{"compound": "amorphous SiO2 surface with a free OH density of 1.4 nm⁻²", "system": "one impact of a neutral 5 eV O atom, incident along the normal, aimed at a point 0.1 Å from the highest Si atom, on a line that passes 1.28 Å from O at the top and 1.96 Å from H 0.1 Å above the top, slab at 0 K", "method": "r²SCAN molecular dynamics", "remark": "not checked against measurements; one trajectory, not a mean; a learned potential made the glass", "final count N_broken of broken slab bonds": 0.00}
{"compound": "F/Si(100)-(2×1) (two F per dimer, one on each atom)", "system": "one impact of a neutral 25 eV Kr atom, perpendicular incidence, target point 0.1 Å from the highest Si, line 0.59 Å from F lying 1.5 Å above the top and 0.10 Å from Si lying at the top, substrate at 0 K", "method": "r²SCAN molecular dynamics", "remark": "not checked against measurements; one trajectory, not a mean", "number of unrestored bonds in the slab between the remaining atoms, after relaxing": 3, "new-bond count of the slab between retained atoms, after relaxing": 3}
{"compound": "pristine Mo(110)", "system": "one impact of a neutral 75 eV Ar atom, normal incidence, impact line 0.87 Å from a top Mo atom and 0.84 Å from another Mo atom 2.1 Å below the top, slab at 0 K", "method": "r²SCAN molecular dynamics", "remark": "not checked against measurements; not converged with the k-mesh; one trajectory, not a mean", "number of unrestored bonds in the slab between the remaining atoms, after relaxing": 33, "new-bond count of the slab between retained atoms, after relaxing": 16}